Task: estimate the HISS result for Y2Sb (No. 129).
Answer: volume 28.1 Å³/atom

Task: estimate the rSCAN result for Ga2AlNP2 (I-4m2) (-1.2% biaxial strain in the (001) plane).
Answer: energy relative to the unstrained cell 2.783 meV/atom and mean in-plane stress, positive in tension -2.144 GPa